DFT results

[transition-state theory on RPBE//r2SCAN+rVV10] (101) surface of α-cristobalite SiO2 with 4.9 Q³ silanols per nm², reaction O-SiH2(NEt2)* + N2H4 → O-SiH2(NHNH2)* + HNEt2 (co-reactant's ligand exchange; following O-H* + SiH2(NEt2)2 → O-SiH2(NEt2)* + HNEt2; the grafted Si is bonded to one O of the surface), 1.63 nm² supercell (remark: r2SCAN+rVV10 missed its lab check on barriers; a higher saddle may lie on the way): log10 k for the surface reaction of the adsorbed reactant (k in s⁻¹, 300 °C) = 1.9, log10 k for the surface reaction of the adsorbed reactant (k in s⁻¹, 400 °C) = 3.3
[transition-state theory on ωB97M-V//r2SCAN+rVV10] monoclinic HfO2(-111) with hydroxyl coverages of 2.3 OH/nm² (terminal) and 2.3 OH/nm² (bridging), reaction Fe(CO)5 → Fe(CO)4* + CO (neutral ligand's displacement), 1.31 nm² surface cell (remark: not checked against measurements; its electronic state is in doubt): log10 k (s⁻¹) for barrier crossing from the adsorbed state, 300 °C = -0.1, log10 k (s⁻¹) for barrier crossing from the adsorbed state, 400 °C = 1.9
[transition-state theory on r2SCAN+rVV10] β-Si3N4(0001) with 6.0 OH and 6.0 NH per nm², etch step (*N)2(*NH)Si(OH) + H2O(g) + H2O(g) → (*N)(*NH)Si(OH)2 + *NH + H2O(g) (H2O breaking the Si-N back bond (to *N), with a second H2O as the proton's relay), 1.50 nm² cell (remark: this method missed its lab check on barriers; the surface is metastable, as it has a lower form): log₁₀ of the surface reaction rate constant k (s⁻¹) from the adsorbed state at 25 °C = -22.1, log₁₀ of the surface reaction rate constant k (s⁻¹) from the adsorbed state at 250 °C = -7.8, log₁₀ of the surface reaction rate constant k (s⁻¹) from the adsorbed state at 600 °C = -0.2
[transition-state theory on HSE06-D3(BJ)//r2SCAN+rVV10 with a ωB97M-V cluster correction] H/Ge(001)-(2×1), H-covered everywhere but the reaction site, reaction F* + H* → HF(g) (recombinative desorption) at neighbouring atoms of two dimers in one row (Ge-F and Ge-H), 2.56 nm² surface cell (remark: r2SCAN+rVV10 missed its lab check on barriers; the products lie above the transition state): lg(k/s⁻¹) at 300 °C = -4.6, lg(k/s⁻¹) at 400 °C = -2.0, lg(k/s⁻¹) at 500 °C = 0.0
[transition-state theory on RPBE//r2SCAN+rVV10] clean InP(110), reaction Sb (adatom) + P (top layer) → Sb (top layer) + P (adatom) (an adatom's exchange into the top layer), 1.47 nm² cell (remark: not checked against measurements): lg(k/s⁻¹) at 400 °C = 5.9, lg(k/s⁻¹) at 550 °C = 7.2, lg(k/s⁻¹) at 700 °C = 8.1
[transition-state theory on r2SCAN+rVV10] hydroxylated α-phase Al2O3(0001) at 15.3 bridging OH per nm², reaction O-H* + O-La(OH)2* → (O)2La(OH)* + H2O (condensation; following O-H* + LaCp3 → O-La(C5H5)2* + CpH and then O-La(C5H5)2* + H2O → O-La(C5H5)(OH)* + CpH and then O-La(C5H5)(OH)* + H2O → O-La(OH)2* + CpH; the grafted La is bonded to one O and two OH of the surface), 1.37 nm² supercell (remark: not checked against measurements; the products lie above the transition state): log₁₀[k(100 °C)/s⁻¹] for the barrier-crossing step = 5.9, log₁₀[k(200 °C)/s⁻¹] for the barrier-crossing step = 7.3, log₁₀[k(300 °C)/s⁻¹] for the barrier-crossing step = 8.2, log₁₀[k(400 °C)/s⁻¹] for the barrier-crossing step = 8.8
[transition-state theory on r2SCAN+rVV10] clean W(110), reaction Ti(NMe2)3* → Ti(NMe2)2* + NMe2* (further dissociation; following Ti(NMe2)4 → Ti(NMe2)3* + NMe2*; the grafted Ti is bonded to four W of the surface), 1.13 nm² surface cell (remark: not checked against measurements): lg(k/s⁻¹) at 100 °C = 7.9, lg(k/s⁻¹) at 200 °C = 9.0, lg(k/s⁻¹) at 300 °C = 9.6, lg(k/s⁻¹) at 400 °C = 10.1
[transition-state theory on ωB97M-V//r2SCAN+rVV10] otherwise unpassivated GaAs(110) surface, reaction CH3* + H* → CH4(g) (recombinative desorption) at two top atoms that face each other across a trough (Ga-CH3 and As-H), 1.35 nm² surface cell (remark: r2SCAN+rVV10 missed its lab check on barriers): lg(k/s⁻¹) at 400 °C = 2.1, lg(k/s⁻¹) at 550 °C = 4.0, lg(k/s⁻¹) at 700 °C = 5.3
[transition-state theory on r2SCAN+rVV10] pristine InP(110) surface, reaction H2S → SH* + H* (dissociative adsorption), 1.47 nm² surface cell (remark: this method missed its lab check on barriers): log10 k (s⁻¹) for barrier crossing from the adsorbed state, 400 °C = 7.1